DFT results

- RbTe (Pbam): MS2 theoretical bandgap 1.29 eV
- δ-oxovanadium(V) phosphate, uniaxial strain ∥ [001]: +2%: hybrid DFT (HSE06) theoretical bandgap 3.39 eV